Computed values

With PBE0@PBE, we obtain for a free-standing 2D crystal of SnPtS4 (P2/m) (2 layers thick) an electron affinity of 4.35 eV.
With PBE, we obtain for the (0001) facet of omega-phase Ti (13.0-Å-thick slab) (remark: doubtful: it includes the strain energy of another functional's geometry) a surface energy per unit area of 2.52 J m⁻². Experimentally, Ti (phase not stated) has a mean surface energy of 1.7 J/m² (high temperature, printed temperature unit doubtful).
With r²SCAN, we obtain for iridium-site rhodium in TiIrO4 (Cmmm) (1 out of 4) a substitution energy of -0.26 eV.
With r²SCAN, we obtain for a neutral native niobium interstitial in NbSi2C3 (P3m1) (24-atom supercell, elemental reference states) an E_form of 4.80 eV.
Calculations on the (010) facet of Ga4AlAs5 (Cm) (4.1-Å-thick slab) with AM05 yield an electron affinity of 3.43 eV.
Calculations on BaMnO3 (P6_3mc) with PBEsol yield a cell parameter a of 5.641 Å and a unit-cell edge length c of 4.862 Å. In the lab, it shows a = 5.672 Å (α, BaNiO3 type, X-ray diffraction).
Calculations on a neutral missing sulfur atom (next to 1 Hf and 2 Zr) in a sheet of HfZr2S6 (supercell size: 27 atoms) with r²SCAN yield a work function φ of 5.06 eV.
Calculations on InGaTe2 (P6_3mc) with r2SCAN+D3(BJ)-ATM yield a mean atomic volume of 33.4 Å³ per atom.
Calculations on the (10-10) facet of TiS (P6_3/mmc) (11.0-Å-thick slab) with r²SCAN yield a work function φ of 3.97 eV.
With PBEsol, we obtain for the (110) facet of Si2SnGe (P4/mmm) (10.9-Å-thick slab) a N(E) within ~0.2 eV of EF of 0.417 states/eV per atom.
Calculations on the (100) facet of Ti7C2N5 (C2/m) (9.4-Å-thick slab) with PBE (remark: doubtful: it includes the strain energy of another functional's geometry) yield a surface energy per unit area of 1.94 J m⁻².
Calculations on Ba2FeNiF8 (Cm) with PBE yield a largest local magnetic moment (spin contribution) of 3.789 Bohr magnetons.
Calculations on tellurium-site selenium in CdZn3S3Te (P3m1) (1 out of 4) with SevenNet-l3i5 (machine-learned potential) yield a substitution energy of -0.72 eV.
With WC, we obtain for the (101) surface of FeSn2 (I4/mcm) (10.2 Å film) (remark: not the ground state; doubtful: it includes the strain energy of another functional's geometry) a surface energy per unit area of 0.88 J m⁻².
Calculations on zirconium-site hafnium in Zr3CN (R-3) (1 out of 18) with PET-OMat-S (machine-learned potential) yield a substitution energy of -0.01 eV.
Calculations on TiNiTaCo6Al3 (Pmm2) with MACE-MPA-0 (machine-learned potential) yield a formation enthalpy of -0.34 eV/atom.
With HSE06@PBE, we obtain for the (100) surface of SiO2 (P21) (13.1 Å film) an ionization potential of 7.80 eV. Experimentally, SiO2 (amorphous) has an ionisation energy of 9.4 eV.
With PET-OMat-S+D3(BJ) (machine-learned potential), we obtain for the (11-20) facet of Rb2PdC2 (P-3m1) (5.3-Å-thick slab) a surface energy per unit area of 0.32 J m⁻².
Calculations on a free-standing 2D crystal of 4H-SnS2 (P6_3mc) (3 layers thick) with LDA (remark: doubtful) yield an ionization potential of 6.75 eV. In the lab, SnS2 (P-3m1) shows an ionisation energy of 6.44 eV (single crystal, 300 K, slight surface contamination, possible band bending, XPS).
Calculations on Li2CaAg3 (P-3m1) with PBE yield a density of 5.178 g/cm³, a mean distance to the closest neighbouring atom of 2.767 Å, a cell parameter a of 4.611 Å, a unit-cell edge length c of 6.576 Å, a mean Li–neighbor distance (8 nearest neighbors) of 2.852 Å and a mean Ca–neighbor distance (8 nearest neighbors) of 3.210 Å.
With PW91, we obtain for a (10-10) film of PdTe2 (about 11 Å thick, with Se for the outermost Te) a theoretical bandgap energy of 0.00 eV.
With PBEsol, we obtain for the (11-20) facet of H-phase Ti2CS (7.9-Å-thick slab) a mean distance to the closest neighbouring atom of 2.151 Å, a vertical distance between the film's topmost and bottommost nuclei of 6.985 Å and a shortest interatomic distance of 2.047 Å.
With PBEsol, we obtain for the (0001) surface of beta-Sn3N4 (P63/m) (5.2 Å film) (remark: doubtful: the gap is so narrow that the bands may be crossed or inverted) a theoretical direct gap Eg,dir of 0.211 eV. As measured, bulk Sn3N4 (γ, spinel, Fd-3m) has a band gap of 1.55 eV.
Calculations on MgBe2As2 (P-3m1) with LDA yield a theoretical largest eigenvalue gap in the neighborhood of the Fermi level of 0.285 eV and a theoretical energy separation between the highest filled and lowest empty states of 0.285 eV.
Calculations on AlGaS3 (R3c) with PET-OMat-S (machine-learned potential) yield a second-order elastic constant C44 of 27.98 GPa, a highest Gamma-point phonon wavenumber of the calculated cell of 369.4 cm⁻¹, a Voigt-Reuss-Hill Poisson ratio ν_VRH of 0.315, an isotropic aggregate VP of 6.281 km/s, a transverse elastic wave velocity in the polycrystal of 3.264 km/s and a Debye temperature from elastic constants of 414.1 K.
With PBE, we obtain for the (010) facet of PdAuSn8 (C222) (5.9-Å-thick slab) (remark: doubtful: the k-mesh, or the interpolation on it, may be too coarse) a work function φ of 4.13 eV.
Calculations on a free-standing 2D crystal of Sb2Te3 (R-3m) (1L) with HSE06 yield an ionization potential of 5.10 eV.
Calculations on Ag2CoSn (F-43m) with PBEsol yield a cell parameter a of 6.354 Å, a density of 10.19 g/cm³, a mean distance to the closest neighbouring atom of 2.751 Å and a shortest interatomic distance of 2.751 Å.
With r²SCAN, we obtain for the (11-20) facet of Al3NPAs (P3m1) (7.3-Å-thick slab) an electron affinity of 3.79 eV.
With PBE, we obtain for RbNa3O12 (I-42m) an enthalpy of mixing ΔH_mix from the I4/mcm end members NaO3 and RbO3 of 5.977 meV/atom.
With PBE, we obtain for HfZr2TiSi4 (Pm) a formation enthalpy of -0.86 eV/atom.
Calculations on Pb substituting for Sb (next to 2 S, 1 Se and 3 Te) in Sb2SeSTe (P2/m) (1 in 16) with vdW-DF-cx (remark: doubtful: it includes the strain energy of another functional's geometry) yield a substitution energy of -0.40 eV.